Computed values

Calculations on Al2Ga2ZnMgO8 (Imm2) with evGW0@r2SCAN yield a calculated energy gap of 6.28 eV.
With HSE06, we obtain for Ga3Cu3TiHf2 (Amm2) a mean atomic volume of 15.6 A^3/atom.
With PET-MAD-S 1.6 (machine-learned potential), we obtain for PdRhTi4 (P4/mmm) (remark: without LO-TO splitting) a highest-frequency Γ mode without LO–TO splitting of 324 cm⁻¹.
With CHGNet 0.3.0 (machine-learned potential), we obtain for VLuO3 (Pnma) a mean atomic volume of 11.2 A^3/atom.
Calculations on a free-standing 2D crystal of Mo2WS3Te3 (Cm) (1 ML) with r2SCAN+D3(BJ) yield a ΔHf of -0.47 eV/atom.
Calculations on a free-standing 2D crystal of ScTeI (P3m1) (thickness of 2 layers) with LDA (remark: doubtful) yield an electron affinity (EA) of 4.08 eV.
Calculations on a (001) thin film of SnTiZr (slab thickness of about 8 Å, indexed in the ordered cell, Sn atoms nearest the surface replaced with Si) with PBEsol yield a ⟨dNN⟩ of 2.747 angstrom, a thickness d from the bottommost to the topmost atom of 4.610 angstrom and a separation between a replacement atom and the closest atom in the rest of the thin film of 2.704 angstrom.
Calculations on In3Hg2Li3Se6S2 (P1) with SevenNet-0 (machine-learned potential) yield an incompressibility of 32 GPa.
With r2SCAN, we obtain for neutral zinc on the copper site in ZnCu3Mg2 (P63/mmc) (relative to the pure elements, supercell of 36 atoms) a ΔEf of -0.20 eV.
Calculations on the GaCuPdIr (1 1 0) surface (F-43m) (4.2 Å thin film) with BEEF-vdW yield a calculated energy gap of 0.00 eV.
With r2SCAN, we obtain for Ti2MgC (R-3m) a length of lattice vector a of 3.089 angstrom, a c-axis lattice parameter of 22.30 angstrom, a D_calc of 3.571 g/cc, a ⟨dNN⟩ of 2.353 angstrom and a minimum distance between any two atoms of 2.107 angstrom.
Calculations on HfPdGe (Cmc21) with HSE06 yield a calculated energy gap of 0.00 eV.
Calculations on a silicon dopant on a nitrogen site (site 3 of 3) in α-P3N5 (C2/c) (1 in every 30 substituted) with r2SCAN (remark: doubtful: two programs disagree under PBEsol) yield a ΔE_sub of 5.35 eV.
With r2SCAN, we obtain for a neutral interstitial lithium atom in BiMgO3 (R-3) (70 atoms/cell) a largest displacement of a host atom of 0.520 angstrom.
With r2SCAN+SOC, we obtain for Sn2Zn2Sr (P21/m) a calculated energy gap of 0.00 eV.
With rev-vdW-DF2, we obtain for a neutral antimony interstitial in Ga4In3Sb7 (P1) (relative to the pure elements, supercell of 28 atoms) (remark: doubtful: it includes the strain energy of another functional's geometry) a ΔEf of 2.72 eV.